SiO₂(101) (α-cristobalite, 4.9 single silanols/nm²), band of the Si-O stretch of OH bonded to Si (mixed with the motion of the slab's own bonds; bend of OH bonded to Si; the higher in wavenumber of 2 such; 2 modes per cell) at the reacting site after the step O-HfBr3* + H2O → O-HfBr2(OH)* + HBr (earlier: HfBr4 binds at O-H and loses Br as HBr), 1.6 nm² surface cell
functional: r²SCAN+rVV10
remark: such values missed their lab check in r2SCAN+rVV10; the product may have lower forms
harmonic vibrational frequency (intensity-weighted average): 951 1/cm
harmonic frequency of the deuterated isotopologue (D replacing H): 926 1/cm